Task: estimate the GGA-PBEsol result for hexagonal Co₂Ge (#194).
Answer: E_f -0.16 eV per atom

Task: estimate the r2SCAN+SOC result for Lu₄SnC₂Sb (#187).
Answer: E_f -0.82 eV per atom

Q: What does GGA-PBEsol give for BaCd₂Ge₂ (#139)?
A: The E_f is -0.40 eV per atom.

Task: estimate the PET-OMat-S (machine-learned potential) result for Ag₂CuSbS₄ (#121).
Answer: E_f -0.14 eV per atom

Q: What does PET-OMat-S (machine-learned potential) give for MoNbV₄ (#216)?
A: The E_f is -0.05 eV per atom.

Task: estimate the PET-MAD-S 1.6+D3(BJ) (machine-learned potential) result for FrCdCl3 (Pm-3m).
Answer: E_f -1.87 eV per atom

Q: What does GGA-PBEsol give for BaMgHg₂Al₂ (#164)?
A: The E_f is -0.32 eV per atom.

Q: What does SCAN give for Sc₃C₂ (#166) (remark: doubtful: it includes the strain energy of another functional's geometry)?
A: The E_f is -0.61 eV per atom.

Task: estimate the PET-MAD-S 1.6 (machine-learned potential) result for ZrVC (#65).
Answer: E_f -0.60 eV per atom

Task: estimate the r²SCAN result for SrIrGe₃ (#107).
Answer: E_f -0.58 eV per atom

Task: estimate the optB88-vdW result for SnGe2As3 (Cm).
Answer: E_f -0.04 eV per atom

Q: What does AM05 give for Sr2AuAl7 (P-4m2) (remark: doubtful: it includes the strain energy of another functional's geometry)?
A: The E_f is -0.29 eV per atom.